Computed values

Crystal	System	Functional	Remark	Result
single Ni atom on free-standing ML 1H-MoS2 with an in-plane S divacancy, both vacancies in the top face at adjacent sites	-	RPBE on r2SCAN+rVV10 geometries	the same calculation in r2SCAN+rVV10 missed its lab check	−ΔE_ads at the most stable site, relative to the free atom 3.58 eV; energy change from an adatom on the pristine sheet to the most stable site -0.93 eV
unsupported (010) nanosheet comprising 6 cationic layers of m-ZrO2 (P21/c)	in-plane cell optimized, areas taken as A0 (as cut), no surface passivation	r2SCAN+rVV10	not checked against measurements	lower principal in-plane strain from the bulk's lattice (positive if tensile) -2.12 %; higher principal in-plane strain from the bulk's lattice (positive if tensile) 0.23 %; energy gained by relaxing the in-plane lattice 13.3 meV per cation
bare amorphous InGaZnO4 substrate	C atom (in C2H5; bonded to 2 H and C, and to Ga of the surface) of reacted AlEt3 (split into C4H10Al (on O) and C2H5 (on Ga)), 0.86 nm⁻² coverage	PBEsol ΔSCF on r2SCAN+rVV10 geometries	its lab check passed, but had no case like this; one small patch, and a learned potential made the glass; other products may be lower	C 1s BE (vs. E_vac of the adsorbate-free surface, one-point calibration to experiment) 289.81 eV
wurtzite GaN co-doped with Li (4.17% of cation sites) and Si (8.33% of cation sites)	zero external stress, random alloy modelled by one Ga42Si4Li2N48 SQS	HSE	not checked against measurements	a lattice parameter 3.166 Å; c-axis lattice parameter 5.138 Å